According to r2SCAN on HSE06 geometries, B on Ge's site next to a vacancy of Si in zinc-blende SiGe in F-43m (an ordered alloy, charge 0, spin 1/2, about Cs symmetry, nucleus: Ge with 4 Si at 2.40 to 2.41 Å, 3.95 Å from the atom with the most spin, mean of 2 alike) has a site spin magnetisation (Voronoi-cell integration) of 0.034 electrons. At the scalar-relativistic r2SCAN level, an isolated system of one neutral carbon atom and one neutral iron atom (lowest state found, impact parameter b = 0, vs. Ecm) (remark: not checked against measurements) shows a r_min at 1000 eV of 0.3349 angstrom and a r_min at 3000 eV of 0.2075 angstrom. At the CCSD(T)//PBE0-D3(BJ) level, the gas-phase reaction TaBr → Ta + Br (remark: spin-orbit coupling is treated only roughly; a ground state's spin is unsure) shows a ΔH_diss(298 K) of the bond of 334.7 kJ/mol. According to RPBE//rev-vdW-DF2, the reaction CH₂CHC(O)CCHC* + O* → CHCHC(O)CCHC* + OH* on the Mo(110) surface has a transition-state energy relative to the separately adsorbed reactants of 1.53 eV. According to detailed balance with unit sticking on optB88-vdW//rev-vdW-DF2, CH₂NH* on the Si-terminated hexagonal MoSi₂(10-11) surface (remark: the same calculation in rev-vdW-DF2 missed its lab check on binding energies) has a log10 k_des(200 °C) in s⁻¹ of -3.4, a log10 k_des(300 °C) in s⁻¹ of 0.4 and a log10 k_des(400 °C) in s⁻¹ of 3.0. At the ωB97X-D3(BJ) level, gas-phase ligand exchange between IrF₆ and BH₃ to form IrHF₅ and BH₂F shows an entropy change of the reaction at 298 K and 1 bar of 46.6 J/(mol K) and a ZPE correction to ΔH_rxn of 2.9 kJ/mol. At the B2GP-PLYP-D3(BJ)//ωB97X-D3(BJ) level, gas-phase Rh(SiH₃)(CO)₃⁺ production via e⁻ + Rh(SiH₃)(CO)₄ → Rh(SiH₃)(CO)₃⁺ + CO + 2e⁻ (remark: not checked against measurements) shows a 0 K thermochemical threshold energy of 9.34 eV. At the B2GP-PLYP-D3(BJ)//ωB97X-D3(BJ) level, dissociative electron attachment to gas-phase Ta(CF₃)Cl₄ yielding Ta(CF₃)Cl₃⁻ + Cl (remark: not checked against measurements) shows a 0 K thermochemical threshold energy of 1.64 eV. At the ωB97M-V//ωB97X-D3(BJ) level, gaseous IrMeCl2 (name: dichloro(methyl)iridium) shows a contribution of iridium 5d atomic orbitals to the molecular orbital holding the excess electron in the relaxed anion of 77 %, a contribution of chlorine 3p atomic orbitals to the molecular orbital holding the excess electron in the relaxed anion of 15 %, a contribution of iridium 6s atomic orbitals to the molecular orbital holding the excess electron in the relaxed anion of 4 % and an RMS radius of the excess-electron orbital in the relaxed anion of 1.6 angstrom. According to optB88-vdW//r2SCAN+rVV10, the reaction O-H* + Ru(EtCp)2 → O-Ru(EtCp)* + EtCpH (Ru(EtCp)2 = bis(ethylcyclopentadienyl)ruthenium) at a full inhibitor layer of bis(dimethylamino)dimethylsilane (bound by SiMe2(NMe2)2 + H* → SiC4H12N* + C2H7N; 0.7 per nm²) on methylated amorphous SiO2 (a model of SiOCH), with 2.8 Si-CH3 and 1.4 OH per nm² (1.45 nm² cell) (remark: not checked against measurements; one patch of a glass that a learned potential made; the slab may have a lower form) has a ΔEr for forming the adsorbed products from the non-interacting reactants of 0.47 eV and a ΔE_rxn (separated reactants → separated products) of 2.01 eV. At the r2SCAN level, a substitutional Al impurity at the Ga site neighboring a substitutional Sn impurity at the In site (Al_Ga–Sn_In) in monoclinic indium gallium zinc oxide in P2/m, no. 10 (Ga and Zn ordered in rows, charge +1, on the In site with 6 O at 2.17 to 2.23 Å, atom: O with 1 Al at 1.94 Å, 1 Sn at 2.13 Å and 2 In at 2.27 Å, 1.9 Å from the defect) shows a ground-state Bader charge of O of -1.40 e and a Bader charge difference Δq of O (defective minus pristine crystal) of -0.10 e. According to ωB97M-V//PBE0-D3(BJ) in PySCF, the gas-phase reaction TiI4 + H2 → TiHI3 + HI (remark: not checked against measurements) has an enthalpy of activation at 298 K (one step, relative to separated reactants) of 156.9 kJ/mol.